Formula & Space group & Functional & Electron affinity of the monolayer [eV] & net magnetisation M of the isolated layer [μB per formula unit] & Monolayer thickness between outermost atomic centers [Å] \\
\hline
NpCl3F & C2/m & r2SCAN+rVV10 & 6.03 & 3 & 3.28 \\